(0001)-oriented β-Si3N4 with a mixed surface termination of F (6.0 per nm²) and NH (6.0 per nm²), ligand transfer F* + Hhfac → hfac* + HF, which hands hfac to a top Si atom (originally bonded to 3 N and 1 F), cell area 1.50 nm² by r²SCAN+rVV10 → Bader charge of the reacting Si atom at the transition state 3.22 e, Bader charge of the reacting F atom at the transition state -0.80 e, Bader charge of the reacting H atom at the transition state 0.72 e